Calculated properties

When Ti/α-Al2O3(0001) (single adatom, clean surface) is calculated with r²SCAN+rVV10 (remark: this method missed its lab check on metal adatoms), the adatom adsorption energy, E_ads = E(slab+atom) − E(slab) − E(atom) is -3.371 eV. When a Cl atom (in a molecule with no bond to the surface; bonded to 2 F) of intact adsorbed ClF3 on F-terminated m-HfO2(-111) (18.3 F nm⁻²) (coverage 0.76 per nm²) is calculated with HSE06 ΔSCF on r²SCAN+rVV10 geometries (remark: its lab check passed, but had no case like this; the surface is metastable, as it has a lower form; partly dissociated, with a bond stretched by over 18%; a bond of the surface opens; less sure, as electrons probably drifted into a level that the hole pulls down; a charge-transfer final state, so the main line may lie higher; functionals disagree widely), the Cl 2p3/2 binding energy (referenced to the vacuum level of the adsorbate-free surface, calibrated to one measured line) is 213.09 eV. When an O atom (bonded to 1 In and 3 Zn; 2.90 Å from the defect) at an O vacancy holding one H (charge -1; as H on metal; the missing O was bonded to 1 In and 3 Zn; nearest metals In at 1.7 Å, Zn at 1.9 Å, Zn at 2.0 Å, Zn at 2.2 Å and Zn at 3.1 Å) in amorphous ternary oxide containing indium and zinc in a mole ratio of 1 to 3 is calculated with r2SCAN (remark: such values missed their lab check; a learned potential made the glass; it may ionize in a larger cell; metals trap two of the electrons, and in HSE06 such forms are almost never as stable as charge +1; the sign means little, as η is near 1), the NQCC C_Q for ¹⁷O is -1.18 MHz and the EFG asymmetry parameter η is 0.90. When an O atom (bonded to 1 In, 1 Ga and 1 Zn; 3.82 Å from the defect) at interstitial H (charge +1; as a hydroxyl; nearest metals Ga at 2.4 Å, In at 2.7 Å, Ga at 3.0 Å, Zn at 3.1 Å and Ga at 3.4 Å) in a-InGaZnO (In:Ga:Zn = 1:4:1) is calculated with r2SCAN (remark: not checked against measurements; a learned potential made the glass; without the cell's charged background, about 0.2 eV higher per unit of positive charge; with the core hole its sign may differ), the ΔE_B(O 1s, initial state) with respect to the pristine-film O average is -0.25 eV and the initial-state ΔBE(O 1s) vs. the same atom without the defect is 0.27 eV.